DFT (PBEsol) run on isolated Al adatom on tetragonal D0_22 Al3Hf(112) with Al termination, as-cleaved surface cell kept, top atoms shifted to the lowest minimum found (remark: not checked against measurements) finished: E_form^eff (T = 300 °C, vs. bulk crystal at exact stoichiometry) = 0.55 eV
DFT (PBEsol) run on Al3Ni (space group Pnma), Ni vacancy (remark: the same calculation in r2SCAN missed its lab check on diffusion in compounds) finished: effective E_f of the defect in stoichiometric material at 300 °C = 1.05 eV
r2SCAN meta-GGA run on Si adatom on the Si-terminated C54 TiSi2(011) surface, top atoms shifted to the lowest form found in the cut's own cell, with a the shortest axis and c the longest (remark: not checked against measurements; its lowest form is Si vacancy plus 2 × Si adatom; this form of the face wouldn't be stable in equilibrium) finished: E_form^eff (T = 300 °C, vs. bulk crystal at exact stoichiometry) = -0.51 eV
RPBE run on Al3Ta (space group I4/mmm, #139), substitutional Ta on the Al sublattice paired with a single Al vacancy, Al3Ti-type structure (remark: the same calculation in r2SCAN missed its lab check on diffusion in compounds) finished: effective E_f of the defect in stoichiometric material at 300 °C = 2.24 eV
DFT (PBEsol) run on CuAl (space group C2/m), Al vacancy, cell with β = 125° (remark: the same calculation in r2SCAN missed its lab check on diffusion in compounds; its lowest form is Cu vacancy plus Cu on Al's site) finished: effective E_f of the defect in stoichiometric material at 300 °C = 0.78 eV
RPBE run on AlAu (space group P21/m, #11), native Au interstitial, β = 92° (remark: not checked against measurements) finished: effective E_f of the defect in stoichiometric material at 300 °C = 1.64 eV
DFT (PBEsol) run on Si3Ti5 (space group P63/mcm, #193), V_TiV_Si (remark: the same calculation in r2SCAN missed its lab check on diffusion in compounds) finished: effective E_f of the defect in stoichiometric material at 300 °C = 4.52 eV
r2SCAN meta-GGA run on the Si vacancy on Lu/Si-terminated CrB-type LuSi(001), ideal cut (remark: not checked against measurements; may include the magnetism of the slab's underside; uses lower magnetic states in which it wasn't relaxed; this ideal face wouldn't be stable in equilibrium) finished: E_form^eff (T = 300 °C, vs. bulk crystal at exact stoichiometry) = 0.98 eV
DFT (PBEsol) run on LaSi2 (space group I41/amd, #141), Si vacancy (remark: the same calculation in r2SCAN missed its lab check on diffusion in compounds) finished: effective E_f of the defect in stoichiometric material at 300 °C = 1.03 eV
DFT (PBEsol) run on RuSi (space group Pm-3m, #221), V_RuV_Si (remark: the same calculation in r2SCAN missed its lab check on diffusion in compounds) finished: effective E_f of the defect in stoichiometric material at 300 °C = 1.91 eV
DFT (PBEsol) run on AlZr3 (space group Pm-3m, #221), native Al interstitial (remark: not checked against measurements) finished: effective E_f of the defect in stoichiometric material at 300 °C = 4.03 eV
r2SCAN meta-GGA run on ScSi (space group Cmcm), Si on Sc's site paired with one Sc vacancy (remark: this method missed its lab check on diffusion in compounds; its lowest form is 2 × Sc vacancy plus Si interstitial) finished: effective E_f of the defect in stoichiometric material at 300 °C = 4.82 eV
r2SCAN meta-GGA run on Si2Ta (space group P6222, #180), Ta vacancy (remark: this method missed its lab check on diffusion in compounds) finished: effective E_f of the defect in stoichiometric material at 300 °C = 2.00 eV
r2SCAN meta-GGA run on Al2Ti (space group Cmmm, #65), Ti vacancy, in the setting with a < b (remark: this method missed its lab check on diffusion in compounds; uses lower magnetic states in which it wasn't relaxed) finished: effective E_f of the defect in stoichiometric material at 300 °C = 1.42 eV
r2SCAN meta-GGA run on NiSi (space group Pnma, #62), native Ni interstitial (remark: not checked against measurements) finished: effective E_f of the defect in stoichiometric material at 300 °C = 1.34 eV
DFT (PBEsol) run on AlZr (space group Cmcm, #63), substitutional Zr on the Al sublattice paired with a single Al vacancy (remark: the same calculation in r2SCAN missed its lab check on diffusion in compounds) finished: effective E_f of the defect in stoichiometric material at 300 °C = 2.94 eV